DFT results

Formula  Case  Theory  Remark  Result
Si(111):H (1 H per top Si)  etch step (*Si)Ge(OH)3 + HCl(g) → *SiH + GeCl(OH)3(g) (HCl breaking the last Ge-Si back bond), simulation cell of 1.15 nm²  r²SCAN+rVV10  -  change Δp in the outward component of the cell's electric dipole moment from the starting surface to the activated complex -0.30 e Å; Hirshfeld partial charge on the reacting silicon in the transition state 0.05 e; Hirshfeld partial charge on the reacting germanium in the transition state 0.53 e; Hirshfeld partial charge on the reacting chlorine in the transition state -0.21 e; Hirshfeld partial charge on the reacting hydrogen in the transition state -0.02 e; dipole moment change Δμz per cell (z pointing out of the surface, after minus before the step, any volatile product removed) 0.07 e Å
SiO₂ (amorphous, OH surface density 4.1/nm²)  etch step (*O)3SiF + CF4(g) → (*O)2SiF2 + *OCF3 (CF4 breaking the Si-O back bond), attack on the 1.63 Å bond of the Si with pre-reaction bonds to F (1.56 Å) and O (1.61, 1.62, 1.63 Å), in a cell of 1.45 nm²  r²SCAN+rVV10  one patch of a glass that a learned potential made; one site of one small amorphous model; the surface is metastable, as it has a lower form  dipole change Δμ per cell along the outward surface normal (adsorbed-product state minus starting surface) -0.32 e Å